Simulation summary

Q: What does r2SCAN+D3(BJ)-ATM give for Ba4YLu3O10 (space group C2, No. 5) (remark: doubtful)?
A: The harmonic mean of the directional hole effective masses is 0.964 m_0.

Task: estimate the r²SCAN result for LuOH (space group R-3m).
Answer: volume per atom 12 Å³/atom

Q: What does PET-MAD-S 1.6 (machine-learned potential) give for NbW3Mo2C3 (space group P3m1, No. 156)?
A: The bulk modulus is 276 GPa.

Q: What does GGA-PBEsol give for TiNbSb (space group I4/mmm) (remark: without LO-TO splitting)?
A: The highest optical phonon frequency at Γ is 263 cm^-1.